Computed values

r2SCAN+rVV10 gives CuZr16Br31 (space group R3m) an energy of formation of -1.4 eV per atom.
r2SCAN+rVV10 gives the (0001) surface of Li2HoYTe4 (space group P-3m1) (remark: may be polar) a surface energy of 0.9 J/m².
r2SCAN gives the (107) surface of Ta2NbOs2 (space group I4/mmm) a surface energy of 2.6 J/m².
r2SCAN predicts that LiNd2I3 (space group I4/mmm) has an energy of formation of -1.2 eV per atom.
r2SCAN+U gives GeMoO4 (space group P21212) an energy of formation of -1.9 eV per atom.
r2SCAN gives CrVO4-type InPO4 (space group Cmcm) an energy of formation of -2.3 eV per atom.
r2SCAN predicts that Ra4TiO6 (space group C2/m) has a calculated band gap of 2.4 eV.
HSE06 predicts that BaTm2Se4 (space group Pnma) (remark: 4f levels left out) has a calculated least direct gap of 2.10 eV.